Q: What does one-shot HSE06 on r²SCAN+rVV10 orbitals and geometries give for a vacuum-separated Hf₀.₅Zr₀.₅O₂ (100) slab containing 6 cation planes and constructed from the antipolar orthorhombic structure (space group Pbca) (indexed on a 10.0 × 5.2 × 5.1 Å cell, Hf and Zr in alternate planes, 2×1 cell, bare) (remark: not checked against measurements; the k-mesh can miss a band edge)?
A: The electron affinity (from the bulk band edge, mean of both faces) is 3.56 eV.

Task: estimate the HSE06 on r²SCAN+rVV10 geometries result for a freestanding (100)-oriented tetragonal HfO₂ (P42/nmc) thin film with a thickness of 8 cation layers (indexed on a 3.6 × 3.6 × 5.2 Å cell, with 1 × (O added as a peroxide) on each face per 37 Å² cell) (remark: not checked against measurements; it may have no barrier to the lower form; only metastable; the k-mesh can miss a band edge).
Answer: electron affinity (from the bulk band edge, mean of both faces) 1.53 eV

Task: estimate the r²SCAN+rVV10 result for a free-standing (100) film of 5 cation layers cut from cubic (Fm-3m) ZrO2 (bare, held to its symmetry) (remark: not checked against measurements; keeps its phase only while its symmetry is held; the k-mesh can miss a band edge).
Answer: electron affinity (from the bulk band edge, mean of both faces) 4.06 eV